Within HISS, a threefold-coordinated Si with a dangling bond and three Si neighbours near the interface of SiO₂ with Si₀.₇₅Ge₀.₂₅(001) pseudomorphically strained to Si (0.8 Å into the Si0.75Ge0.25 from interface 2, total charge +1, reaction: Si-H → bare Si + H in a nearby bond) (remark: one path at one site in one model; the products have a lower arrangement; the same calculation in HSE06 missed its lab check) is found to have an energy of the final state relative to the neutral passivated site alone and a hole at the valence edge of Si0.75Ge0.25 of 1.77 eV.